Computed values

[PBEsol] A15 V3Ge (Pm-3n), wavelength: 633, thickness: 10: redness a* less yellowness b* = 0.3